DFT results

Formula	Space group	Functional	Formation enthalpy [eV atom⁻¹]
Sc2SnGe	C2/m, No. 12	r2SCAN	-0.7